## CaF2 (Fm-3m), Se on F's site
DD-RSH-CAM results
distance from the Se atom to its nearest neighbour, F (charge +5): 1.72 Å
displacement of the Se atom from the lattice site (charge +5): 2.03 Å
distance from the Se atom to its nearest neighbour, F (charge +3): 1.89 Å
displacement of the Se atom from the lattice site (charge +3): 1.82 Å
distance from the Se atom to its nearest neighbour, F (charge +1): 2.04 Å
displacement of the Se atom from the lattice site (charge +1): 0.04 Å

## ABC-type ZrF4/Si2Cl6/H2 thermal ALD process for ZrSi2 on Si-terminated ZrSi2(021) (axes c < a < b), doses: 10 Pa for 2 s then 100 Pa for 10 s then 100 Pa for 10 s, with 5 s purges
a mean-field microkinetic model on rev-vdW-DF2 (worse than guessing on published processes) results
remark: this model missed its lab check; some by-products' volatility is assumed; no growth of ZrSi2; that may be false, as this functional puts deposition too far uphill; growth may be false, as a reactant would probably just condense
net Si growth per cycle (100 °C): 0.0083 atoms/nm²
net Zr growth per cycle (100 °C): 0.00 atoms/nm²
net Si growth per cycle (200 °C): 0.0077 atoms/nm²
net Zr growth per cycle (200 °C): 0.00 atoms/nm²

## the reaction RuOF4* + Al* → RuOF3* + AlF* on Ru(0001) precovered with 13.8 Al per nm², 1.02 nm² cell
harmonic transition-state theory on RPBE//rev-vdW-DF2 results
remark: an adsorbed state may be short-lived; it may split as it lands; the surface itself rearranges; the barrier may be too high, as the path starts above the reactants' lowest state; the barrier may be too low, as DFT didn't follow the whole path; may be too fast, as any rise to the separated fragments isn't counted
log10 of the forward rate constant in s⁻¹ (200 °C, per site at unit coverages): -3.1
log10 of the forward rate constant in s⁻¹ (300 °C, per site at unit coverages): -0.2
log10 of the forward rate constant in s⁻¹ (400 °C, per site at unit coverages): 1.9

## surface reaction Rh(hfac)(CO)2* -> Rh(hfac)(CO)* + CO* over the (111) facet of Rh precovered with 23.5 B per nm², 1.57 nm² cell, hfac: hexafluoroacetylacetonate
RPBE//rev-vdW-DF2 results
remark: the layer has a lower arrangement that the search missed; the barrier may be too high, as the path starts above the reactants' lowest state; the surface itself rearranges; the search may have missed a lower arrangement of the layer
energy of the transition state relative to the gas-phase reactant: -0.41 eV
energy of the transition state less that on the clean surface, both relative to the gas: -0.28 eV

## gaseous InCl3(CO), name: carbonyltrichloroindium
r²SCAN-D4//ωB97X-D3(BJ) results
remark: not checked against measurements; another form is lower in this method
adiabatic electron affinity (the anion is in loosely held pieces): 2.23 eV
anion vertical detachment energy (the anion is in loosely held pieces): 3.48 eV

## HfO2/GaN(0001), N dangling bond (backed by three Ga) (charge -1; 1.1 Å into the GaN from the interface at the N face (000-1) of GaN; nearest its centre are N at 0.0 Å, Ga at 1.8 Å and Ga at 1.9 Å) in a stack
PBEsol on HSE06 geometries results
remark: atoms' shifts narrowly missed their lab check; one small model of the interface
initial-state N 1s binding-energy shift caused by the defect (one atom 3.1 Å from the defect's centre, the 2nd highest in value of 3 sorts there): -0.34 eV
initial-state N 1s binding-energy shift caused by the defect (one atom 3.1 Å from the defect's centre, the highest in value of 3 sorts there): -0.15 eV
initial-state N 1s binding-energy shift caused by the defect (one atom 3.2 Å from the defect's centre, the lower in value of 2 sorts there): -0.37 eV
initial-state N 1s binding-energy shift caused by the defect (mean over 2 atoms 3.2 Å from the defect's centre, the higher in value of 2 sorts there): -0.26 eV
initial-state N 1s binding-energy shift caused by the defect (one atom 3.3 Å from the defect's centre): -0.23 eV
initial-state Hf 4f binding-energy shift caused by the defect (one atom 3.4 Å from the defect's centre): -0.11 eV

## CCHCO* → CHC* + CO* on Pt(111)
rev-vdW-DF2 results
remark: this method missed its lab check
activation barrier from the adsorbed reactant: 0.87 eV

## rhombohedral LaAlO3 (R-3c), Mg on Al's site next to interstitial H, charge 0, C1 symmetry, local vibrational mode: the 2nd highest of 4, a bend or wag of H across its bond to O
r²SCAN results
remark: may depend on the cell's size and k-points
isotope shift of the harmonic wavenumber (D in place of the defect's H): -354.3 cm-1
harmonic H/D wavenumber ratio (D in place of the defect's H): 1.377

## interstitial H near the Si(001)/HfSiO4 interface, 0.2 Å into the amorphous HfSiO4 from interface 2, the lower (001) face of Si against HfSiO4, bonded to 2 Si at charge +1, bonded to 1 Si at charge -1
HSE06 results
remark: one site in one model
net spin moment (charge state 0): 1 μB
length of the H atom's shortest bond, to Si (charge state 0): 1.478 Å
intrinsic atomic orbital (IAO) charge of the H atom (charge state 0): -0.13 e
largest Hirshfeld spin of one atom, on Si (charge state 0): 0.47 μB

## Ga2O3 with an amorphous structure, Ga atom (neighbours O at 1.85, 1.89 and 1.95 Å; H at 1.67 Å; nearest metal Ga at 2.95 Å; 1.52 Å from the defect) at an O vacancy holding one H (charge 0; as H on metal; the missing O was bonded to 3 Ga; nearest metals Ga at 1.5 Å, Ga at 1.7 Å, Ga at 2.7 Å, Ga at 2.8 Å and Ga at 3.4 Å)
LAK on r²SCAN geometries results
remark: a learned potential made the glass; this form is never the stable one in HSE06
net s spin on the atom (in its PAW sphere): 0.000 electrons
net p spin on the atom (in its PAW sphere): 0.019 electrons
net d spin on the atom (in its PAW sphere): 0.018 electrons

## product complex of the gas-phase abstraction Si(CH3)3(N(CH3)2) + O → Si(CH3)3(N(CH2)(CH3)) + OH, triplet
ωB97X-D3(BJ) results
C-H distance (bond that the reaction breaks): 1.99 Å
C-H Mayer bond order (bond that the reaction breaks): 0.18
O-H distance (bond that the reaction forms): 1.00 Å
O-H Mayer bond order (bond that the reaction forms): 0.90

## rutile SnO2 (P42/mnm, tetragonal), Zn-F pair (Zn(Sn)–F(O)), charge 0, spin 1/2, about Cs symmetry, nucleus: Sn with 6 O at 2.03 to 2.09 Å, 4.8 Å from the atom with the most spin, mean of 2 alike
PBEsol on HSE06 geometries results
net spin on the atom (in its Voronoi cell): -0.001 electrons

## α-Al2O3 (R-3c), Ge on Al's site next to Mg on Al's site, charge +1, spin 1/2, about C1 symmetry, nucleus: O with 3 Al at 1.85 to 2.22 Å and 1 Mg at 2.01 Å, with the most spin
HSE06 results
remark: HSE06, which gave the structure, may spread the hole too far
principal ¹⁷O hyperfine value (smallest in size): 66.6 MHz
principal ¹⁷O hyperfine value (middle in size): 67.0 MHz
principal ¹⁷O hyperfine value (largest in size): -254 MHz
core-polarization part of the isotropic ¹⁷O hyperfine coupling: 89.5 MHz

## Si(100)-(2×1), with one Cl on each dimer atom, one impact of a neutral 5 eV F atom, incident along the normal, on a line that passes 1.91 Å from Si 1.2 Å below the top and 0.14 Å from Si 2.5 Å below the top, slab at 0 K, depths below the host's highest atom, negative above it
r²SCAN molecular dynamics results
remark: the total energy wasn't well conserved; one trajectory, not a mean
kinetic energy of the projectile (at 1.2 fs): 5.46 eV
kinetic energy of the projectile (at 9.7 fs): 5.47 eV
kinetic energy of the projectile (at 18.1 fs): 5.46 eV
kinetic energy of the projectile (at 26.6 fs): 5.52 eV
kinetic energy of the projectile (at 34.9 fs): 5.84 eV
kinetic energy of the projectile (at 42.9 fs): 6.57 eV

## reaction Ru(dmbd)(CO)3* → Ru(CO)3* + dmbd* on Al-terminated RuAl(100) precovered with 1.2 dmbd per nm², 1.61 nm² cell, dmbd: 2,3-dimethylbutadiene
rev-vdW-DF2 results
remark: this method missed its lab check on clean surfaces' barriers; it binds differently on the clean surface; the clean surface's value is doubtful
energy of the transition state less that on the clean surface, both relative to the gas: 0.26 eV

## Si0.5Ge0.5(100)(2×1) with one Cl per dimer atom, etch step (*Ge)(*Si)GeCl2 + Cl(g) → (*Ge)GeCl3 + *Si• (Cl• breaking the Ge-Si back bond, from the Ge side; once the site has reacted with 1 Cl2), at a site where one Ge atom starts bonded to Cl at 2.18, Cl at 2.27, Si at 2.44, Ge at 2.53 Å, 1.22 nm² cell
HSE06-D3(BJ)//r²SCAN+rVV10 results
remark: not checked against measurements; includes the strain of a crowded layer; one random arrangement of the alloy; without the halogen atom's spin-orbit coupling
adsorption energy before reaction (negative if bound): -0.33 eV

## gaseous Al(acac)3, name: tris(acetylacetonato)aluminium
binary-encounter-Bethe (BEB) theory on G0W0 levels//ωB97X-D3(BJ) results
remark: this method missed its lab check
peak total electron-impact ionization cross section: 51.5 Å²

## tetragonal (P42/nmc) ZrO2 with Ga on 6.25% of the cation sites and compensating vacancies on 1.56% of the O sites, clamped to the polar phase's (111) plane at 0% biaxial strain, in its own lowest orientation, one quasi-random Zr30Ga2O63 cell
HSE06 on r²SCAN+rVV10 geometries results
remark: the same calculation in r2SCAN+rVV10 missed its lab check
energy relative to the polar Pca21 film: 3.5 meV per formula unit

## BN (F-43m, cubic), Be substituting for B at an undissociated screw dislocation, Burgers vector 1/2⟨110⟩, line along ⟨110⟩, lowest core structure found, one defect per 10.2 Å of line
dielectric-dependent r²SCAN hybrid on r²SCAN geometries results
remark: the same calculation in r2SCAN missed its lab check in Si
binding energy to the dislocation (positive if they attract, charge -1): 0.72 eV

## vacancy-compensated Ca-doped Pca2₁ Hf0.75Zr0.25O2, Ca on 6.25% of cation sites and vacancies on 3.12% of O sites, stress-free, one quasi-random Hf23Zr7Ca2O62 cell
r²SCAN+rVV10 results
remark: not checked against measurements
mean optical permittivity: 4.68

## B1 PbSe, Ge on the Se site (Ge(Se)), in the growth that favours it most, with chemical potentials relative to the elements of 0 eV for Ge and -1.33 eV for Se
r²SCAN+rVV10 with HSE06 band edges results
remark: not checked against measurements
formation energy with Fermi level at valence band top (charge -1): 2.10 eV
formation energy with Fermi level at valence band top (charge -2): 2.16 eV
formation energy with Fermi level in mid gap: 1.44 eV

## C dangling bond (backed by three Si) with added SH near the interface of Al2O3 on 4H-SiC(0001), 1.1 Å into the 4H-SiC from interface 2, the C face, (000-1), of 4H-SiC against Al2O3
r²SCAN results
remark: one site in one model; the glass itself may hold the carrier; a lower structure may be missing; the passivant also bonds to other atoms; the passivant doesn't stay bonded at the defect; the defect moves or rebonds away from this site; a nearby site is lower; a lower state of another sort isn't counted; its depth differs with its charge; the same calculation in HSE06 missed its lab check
transition level above valence band of 4H-SiC (0/-1): 1.98 eV

## joint attack of aqueous H3PO4 and H3O⁺ on cluster-modeled low-k organosilicate (Si(CH3)(OH)2-OSiH3) with Si-O bond rupture, 3 further explicit waters, etchant at 1 mol/L, its parts already together, associative path
PBE0-D3(BJ)/SMD//B3LYP-D4 results
remark: this method missed its lab check
Gibbs energy barrier at 25 °C (largest rise from the reactants or any minimum reached first): 78.9 kJ/mol
log10 of the Eyring rate per bond in s⁻¹ (25 °C, 1 mol/L of preassociated etchant): -1.0

## W-site-doped 2H-WSe2 (P63/mmc) with an atomic ratio Ru/(W + Ru) of 4.17% (6.7×10²⁰ cm⁻³), bulk layered crystal, periodic array of neutral dopants, at the undoped r2SCAN+rVV10 lattice, site symmetry mm2, no spin-orbit coupling
LAK on r²SCAN+rVV10 geometries results
remark: not checked against measurements; another form is close in energy, and other methods may prefer it; other states lie between the host-like edges
calculated change in the band gap on doping (between the host-like band edges): 0.047 eV

## ZnF2(110) with a single ZnF2 unit added, ligand transfer F* + AlCl(CH3)2 → Cl* + AlF(CH3)2, which hands Cl to the added Zn atom (originally bonded to 5 F), 1.65 nm² cell
r²SCAN+rVV10 results
remark: this method missed its lab check on barriers; a higher saddle may lie on the way
activation barrier (from the adsorbed state): 0.42 eV
transition-state energy (relative to the separated reactants): -2.03 eV
reverse barrier (from the adsorbed products): 0.40 eV

## gas-phase formation of WH2Br3 and HBr from WHBr4 and H2 by protonolysis
PW6B95-D3(BJ)//ωB97X-D3(BJ) (ωB97X-V for some structures) results
remark: the same calculation in ωB97M-V missed its lab check on activation energies; strong spin-orbit coupling is left out
activation enthalpy at 298 K (from separated reactants, doublet path): 86.7 kJ/mol

## pseudomorphic Al0.25Ga0.75N on GaN(0001), N atom (bonded to 4 Ga at 1.92 to 1.97 Å; 3.2 Å from the defect's centre; 3.5 Å into the GaN from the interface at the N face (000-1) of GaN) at an N vacancy (charge -1; 3.6 Å into the GaN from the interface at the N face (000-1) of GaN) in a stack
HSE06 results
remark: one small model of the interface; the alloy is an ordered stand-in
intrinsic-atomic-orbital (IAO) charge of N (ground state): -0.85 e

## NbN (P-6m2), Ta migration by the vacancy mechanism, on Nb's site, paired with a vacancy of Nb
PBEsol on r²SCAN geometries results
remark: not checked against measurements; activation energies built on it missed their lab check
migration barrier (along [001]): 3.20 eV
upper bound on the migration barrier (in all three dimensions): 3.45 eV
top of the highest hop in which the guest moves (above the lowest guest-vacancy pair): 2.09 eV

## substitutional Rh at a top-layer Si site of the Si-terminated NbSi2(10-12) surface, Rh relaxes off the site
RPBE on rescaled rev-vdW-DF2 geometries results
remark: the same calculation in rev-vdW-DF2 missed its lab check on pure metals; metastable, as the impurity lies lower away from the site
substitution energy (Rh taken from solid Rh, Si returned to solid Si): 0.87 eV
segregation energy (from the like site 4.1 Å deep, negative if this site is favored): -0.44 eV

## pristine Ag(111), ordered monolayer of the carboxylic acid C3H6O2 (R-COOH → RCOO* + ½ H2, R = ethyl), 5.56 molecules per nm², 2 per cell
optB88-vdW on rev-vdW-DF2 geometries results
remark: not checked against measurements
reaction energy per molecule (from the uncoated surface and the gas, negative if favourable): -0.60 eV

## bimolecular oxidative-addition reaction between RuCl2(CO)2(g) and CH4(g) producing RuH(CH3)Cl2(CO)2(g)
PBE0-D3(BJ)//ωB97X-D3(BJ) results
remark: the same calculation in ωB97M-V missed its lab check on transition metals' reaction enthalpies; a species has a lower, rearranged form
reaction enthalpy at 298 K: 82.7 kJ/mol

## amorphous In-Zn-O with In:Zn = 1:3, H atom (of a hydroxyl; nearest O at 0.974 and 2.15 Å; its O has Zn at 2.05 Å (which has 4 O), In at 2.23 Å (6 O), In at 2.27 Å (4 O)) at interstitial H (charge -1; as a hydroxyl; nearest metals In at 2.6 Å, Zn at 2.7 Å, In at 2.7 Å, Zn at 2.9 Å and Zn at 2.9 Å)
r²SCAN results
remark: such values missed their lab check, which had only other elements; a learned potential made the glass; it may ionize in a larger cell; metals trap two of the electrons, and in HSE06 such forms are almost never as stable as charge +1; includes a lasting rearrangement of the glass
quadrupole coupling C_Q of ²H: 0.274 MHz
field-gradient asymmetry η: 0.02